Computed values

| formula | space group | case | theory | result |
|---|---|---|---|---|
| Ge1 Pt2 | P6_3/mmc, hexagonal | - | vdW-DF-C09 | density of states within about 0.2 eV of the Fermi level 0.480 states/eV per atom |
| As1 Cl1 Fe2 | R3m, rhombohedral | - | DFT-PBEsol | density of states within about 0.2 eV of the Fermi level 0.604 states/eV per atom; mean Fermi velocity 1.296 10⁵ m/s; spin polarisation near the Fermi level -34.54 %; largest spin moment on one atom 2.812 μB |
| N3 Ti2 Zr1 | I4/mmm, tetragonal | uniaxial strain ε = -2.25% along [110] | TPSS | density of states within about 0.2 eV of the Fermi level 0.380 states/eV per atom |
| Co5 Ni3 Pt2 | Amm2, orthorhombic | - | OFR2 | density of states within about 0.2 eV of the Fermi level 0.998 states/eV per atom; spin polarisation near the Fermi level -68.39 %; largest spin moment on one atom 1.827 μB |